| Compound | Symmetry | Case | Functional | Remark | Surface energy [J/m2] |
|---|---|---|---|---|---|
| ZrCoGe | Pnma | (001) slab, 14.3-Å-thick slab | PBEsol | - | 2.63 |
| LaPdGa2Si | Imm2 | (100) surface, 8.4 Å film | r2SCAN+SOC | - | 1.19 |
| Pd2AsSe | P2_1/c | (001) slab, 11.4-Å-thick slab | MACE-MPA-0 (machine-learned potential) | - | 0.69 |
| Fe2Ni5 | C2/m | (100) surface, 15.0 Å film | r2SCAN | doubtful: it includes the strain energy of another functional's geometry | 2.43 |
| AgTeI | C2/m | (010) slab, 4.2-Å-thick slab | PET-MAD-S 1.6 (machine-learned potential) | - | 0.27 |
| CoCu | R-3m | (10-11) slab, 8.5-Å-thick slab | PET-OMat-S (machine-learned potential) | - | 1.93 |
| RhAl4Ge | I41/amd | (110) surface, 6.3 Å film | MACE-MPA-0 (machine-learned potential) | - | 1.07 |
| InMnF3 | Ama2 | (100) slab, 6.1-Å-thick slab | HSEsol | not the ground state; doubtful: it includes the strain energy of another functional's geometry | 0.21 |
| AgSbSe3 | C2/m | (100) slab, 13.6-Å-thick slab | r2SCAN | - | 0.27 |
| NbAlC | P4/nmm | (110) surface, 8.9 Å film | r2SCAN | - | 1.26 |
| V2Mn3CoSi2 | R3m | (11-20) surface, 3.9 Å film | r2SCAN | doubtful | 2.22 |
| ScInCrF6 | C2 | (100) slab, 11.6-Å-thick slab | PBEsol+U | doubtful: it includes the strain energy of another functional's geometry | 0.46 |
| InGa3Al2N6 | C2 | (100) slab, 9.6-Å-thick slab | PBEsol | - | 2.07 |
| Ni2InGa2 | P-3m1 | (10-10) slab, 11.0-Å-thick slab | LDA | doubtful: it includes the strain energy of another functional's geometry | 1.71 |
| Co4ZnGa3 | R-3m | (10-10) slab, 5.8-Å-thick slab | PBEsol | - | 2.35 |
| Nb5Ru6Pt | Immm | (001) slab, 12.7-Å-thick slab | PET-OMAD-S (machine-learned potential) | - | 2.62 |
| Zr3NbCu2 | P4/mmm | (101) slab, 9.3-Å-thick slab | r2SCAN+D3(BJ)-ATM | - | 2.21 |
| DyOF (dysprosium oxide fluoride) | R-3m | (0001) slab, 6.3-Å-thick slab | r2SCAN | - | 1.09 |
| AuAl | P4/nmm | (100) slab, 10.6-Å-thick slab | LDA | doubtful: it includes the strain energy of another functional's geometry | 1.27 |
| TaWMo2 | Immm | (010) slab, 11.2-Å-thick slab | EAM (force field) | - | 2.27 |
| Ir4CoAl5 | P4/mmm | (110) slab, 8.4-Å-thick slab | BEEF-vdW | doubtful: it includes the strain energy of another functional's geometry | 2.06 |
| NaNiO2 (sodium nickel dioxide) | Pmmn | (010) slab, 6.8-Å-thick slab | PBEsol | doubtful | 0.32 |
| Sc6GeTe5 | C2/m | (010) slab, 18.3-Å-thick slab | HSE06 | doubtful: it includes the strain energy of another functional's geometry | 0.60 |
| MnNiCu2 | I4/mmm | (100) slab, 3.5-Å-thick slab | HSE06 | doubtful: it includes the strain energy of another functional's geometry | 1.48 |